Formula, Space group, System, Functional, Remark, Result
"HfCl4 adsorbed on GaAs(100)-(2×2), ending in As-S pairs", -, "intact molecule, surface coverage 0.78 nm^-2", r2SCAN+rVV10, not checked against measurements, adsorption energy (negative if bound) -0.89 eV
"process e⁻ + Pb(OH)4 → Pb(OH)3⁻ + OH (DEA, gas phase)", -, -, CCSD(T)//ωB97X-D3(BJ), not checked against measurements, thermochemical threshold energy at 0 K -1.15 eV
wurtzite AlN doped with 33.3% Lu on the cation sites, -, "(0001)-oriented film at +2% biaxial strain, single Al32Lu16N48 special quasirandom structure, monodomain", PBEsol, not checked against measurements, "piezoelectric constant e33 2.85 C/m²; piezoelectric constant e31 -0.73 C/m²; piezoelectric constant e15 -0.18 C/m²; piezoelectric constant e31,f of a clamped film -2.68 C/m²"
"Ru(0001), with a quarter layer of O in hcp hollows (2×2)", -, "C atom (in C2H5Zn; bonded to 3 H and C) of the adsorbed product of the step ZnEt2 → ZnEt* + Et*, coverage 0.99 per nm²", r2SCAN on r2SCAN+rVV10 geometries, the product may have lower forms, Bader charge of C (ground state) 0.05 e
4H-SiC, -, "silicon-site aluminum adjacent to a fluorine interstitial, 4H polytype, charge 0, Cs symmetry, local vibrational mode: the 3rd highest of 4, mostly of atoms other than the defect's F and Al, in a phonon gap", r²SCAN, "its lab check passed, but had no case like this", isotope shift of the harmonic wavenumber (¹³C in place of ¹²C at a C 2.36 Å from the defect's Al) -18.7 cm-1
amorphous Ga2O3, -, "O atom (neighbours Ga at 1.86 Å (which has 5 O), Ga at 1.89 Å (4 O), Ga at 1.91 Å (5 O); 2.31 Å from the defect) at an O vacancy (charge +2; the missing O was bonded to 4 Ga; nearest metals Ga at 1.9 Å, Ga at 2.1 Å, Ga at 2.4 Å, Ga at 2.6 Å and Ga at 3.1 Å)", r2SCAN with half a core hole, such values missed their lab check; a learned potential made the glass, shift of the onset of the O K-edge absorption (relative to the same atom without the defect) 0.32 eV; shift of the centroid of the O K-edge absorption (relative to the same atom without the defect) 0.27 eV
wurtzite Zn0.67Mg0.33O with Y on 12.5% of the cation sites and compensating vacancies on 6.25% of the cation sites, -, "stress-free, one quasi-random Zn23Mg16Y6O48 cell", r²SCAN, the same calculation in HSE06 missed its lab check, calculated band gap (counting any defect levels) 2.28 eV
reaction 3 MoO2Br2(g) + 4 H2(g) → Mo(s) + 2 MoOBr3(g) + 4 H2O(g), -, -, r2SCAN+rVV10//rev-vdW-DF2, "this method missed its lab check, putting depositions too far uphill", electronic reaction energy -0.14 eV; reaction free energy with each gas at 1 bar (200 °C) 0.70 eV; reaction free energy with each gas at 1 bar (300 °C) 0.72 eV; reaction free energy with each gas at 1 bar (400 °C) 0.75 eV
"lutetium-doped ZrO2 in the polar Pca2_1 phase, Lu on 6.25% of cation sites with compensating V_O on 1.56% of O sites", -, "mechanically free, single Zr30Lu2O63 SQS, monodomain, long axis as 1, polarization as 3, sign of P taken from the fluorite reference", LDA, not checked against measurements, "piezoelectric constant d33 -3.2 pm/V; piezoelectric constant d31 0.4 pm/V; piezoelectric constant d32 -3.1 pm/V; piezoelectric constant d15 -1.2 pm/V; piezoelectric constant d24 9.6 pm/V; piezoelectric constant d33,f of a clamped film (along c) -4.14 pm/V"
amorphous In-Ga-Zn oxide (In:Ga:Zn = 1:2:1), -, "O atom (bonded to 1 In and 2 Ga; 2.69 Å from the defect) at an O vacancy (charge 0; the missing O was bonded to 1 In, 2 Ga and 1 Zn; nearest metals Ga at 1.6 Å, In at 1.6 Å, Zn at 1.9 Å, Ga at 3.2 Å and Ga at 3.2 Å)", HSE06 on r2SCAN geometries, such values missed their lab check; a learned potential made the glass; includes a lasting rearrangement of the glass, quadrupole coupling C_Q of ¹⁷O 5.59 MHz
diffusion of the Si self-interstitial in bulk B20 CoSi, -, -, RPBE+D4, "the same calculation in r2SCAN missed its lab check; the defect's lowest form includes an antisite, and might come apart", migration barrier 0.70 eV
amorphous form of InGaZnO4, -, "In atom (bonded to 5 O; 2.95 Å from the defect) at an O vacancy holding two H (charge 0; as one H on metal and a hydroxyl; the missing O was bonded to 3 In; nearest metals In at 2.0 Å, In at 2.1 Å, In at 2.3 Å, Zn at 3.0 Å and Zn at 3.2 Å)", LAK on r2SCAN geometries, "such values missed their lab check, which had only other elements; a learned potential made the glass; it may ionize in a larger cell; includes a lasting rearrangement of the glass", quadrupole coupling C_Q of ¹¹⁵In -260 MHz
solid In2(C7H13N2)2(Me)4 (C7H13N2 has SMILES CC(C)[N-]C1=NCCC1), -, "molecular crystal, space group P21/c, 2 formula units per primitive cell, hypothetical packing copied from the Al analogue", rev-vdW-DF2, "the real compound may be bridged, and far less volatile", density 1.599 g/cm³; lattice constant along the unique axis 8.583 Å
Co, #194, "free-standing 0.74 nm thick (11-20) film, number of atomic layers: 6, T: 300 K, transport axis: [1-100]", r2SCAN on rescaled PBEsol geometries, not checked against measurements, ballistic conductance per width 8.54 G₀/nm; ballistic conductance per cross-sectional area 0.890 ×10¹⁵ S/m²; ratio to the bulk's ballistic conductance per area 0.865; ratio to the bulk's conductivity (at the same constant relaxation time) 0.880; share of the ballistic conductance in the majority spin channel 59 %
intermediate in the gas-phase formation of Nb(CH3)I4 and Al(CH3)2I from NbI5 and Al(CH3)3 via ligand exchange, -, "singlet state, after bond formation but before bond cleavage", ωB97X-D3(BJ), -, Nb-I distance (bond that the reaction breaks) 2.87 Å; Nb-I Mayer bond order (bond that the reaction breaks) 0.76; Al-C distance (bond that the reaction breaks) 2.13 Å; Al-C Mayer bond order (bond that the reaction breaks) 0.49; Nb-C distance (bond that the reaction forms) 2.38 Å; Nb-C Mayer bond order (bond that the reaction forms) 0.73
Sc5Si3, #193, -, optB88-vdW//rev-vdW-DF2, -, harmonic enthalpy of formation at 298 K -0.772 eV/atom